Formula, Case, Functional, Remark, Result
the gas-phase reaction WF6 + SiH3OH → W(OSiH3)F5 + HF, "second reactant: a molecular model of a lone silanol, in its smallest model; surface modeled: silica", r²SCAN-D4//ωB97X-D3(BJ), not checked against measurements, ΔH‡(298 K) relative to separated reactants on the singlet surface 46.3 kJ/mol
gas-phase oxidative addition MoCp2 + H2 → MoH2Cp2, -, r²SCAN-D4//ωB97X-D3(BJ), the same calculation in ωB97M-V missed its lab check on activation energies, "enthalpy of activation at 298 K (triplet pathway, from separated reactants) 66.6 kJ/mol"
gas-phase reaction HfCp2Cl2 + cyclo[NHSiH2NHSiH2] → Hf(NHSiH2NHSiH2Cl)Cp2Cl, second reactant: a molecular model of a silazane ring of two Si; surface modeled: silicon nitride, r²SCAN-D4//ωB97X-D3(BJ), not checked against measurements; a structure keeps a stray imaginary mode, ΔH‡(298 K) relative to separated reactants on the singlet surface 16.9 kJ/mol
gas-phase reaction Zn(NEtMe)2 + H2S → Zn(NEtMe)(SH) + HNEtMe, -, ωB97M-V//PBE0-D3(BJ), not checked against measurements; the reactants first form a complex; the barrier from the reactants' complex may be much higher, "enthalpy of activation, ΔH‡, at T = 298 K for a single step, with separated reactants as the zero of enthalpy -11.6 kJ/mol; Gibbs free energy of activation at 298 K and 1 bar (one step, relative to separated reactants) 35 kJ/mol; Gibbs free energy of activation at 500 K and 1 bar (one step, relative to separated reactants) 67 kJ/mol; Gibbs free energy of activation at 700 K and 1 bar (one step, relative to separated reactants) 99 kJ/mol"
gas-phase reaction GaH2(iPr) → GaH3 + propene, -, CCSD(T)//PBE0-D3(BJ), the same calculation in ωB97M-V missed its lab check, "HTS − H_reactants at 298 K, single step 131.9 kJ/mol"
"SiH(CH₃)₃ + OH → SiH(CH₂)(CH₃)₂ + H₂O (abstraction, gas phase)", -, PW6B95-D3(BJ)//ωB97X-D3(BJ), the same calculation in ωB97M-V missed its lab check on activation energies, enthalpic barrier at 298 K from infinitely separated reactants along the doublet reaction path -9.2 kJ/mol
gas-phase reaction In(OMe)3 + H2S → In(OMe)2(SH) + MeOH, -, ωB97M-V//PBE0-D3(BJ), not checked against measurements; the reactants first form a complex; the barrier from the reactants' complex may be much higher, "enthalpy of activation, ΔH‡, at T = 298 K for a single step, with separated reactants as the zero of enthalpy -45.0 kJ/mol; Gibbs free energy of activation at 298 K and 1 bar (one step, relative to separated reactants) 1 kJ/mol; Gibbs free energy of activation at 500 K and 1 bar (one step, relative to separated reactants) 32 kJ/mol; Gibbs free energy of activation at 700 K and 1 bar (one step, relative to separated reactants) 63 kJ/mol"
the gas-phase reaction BCl3 + H2S → BCl2(SH) + HCl, -, CCSD(T)//PBE0-D3(BJ), not checked against measurements; the barrier from the reactants' complex may be much higher, "enthalpy of activation, ΔH‡, at T = 298 K for a single step, with separated reactants as the zero of enthalpy 92.2 kJ/mol"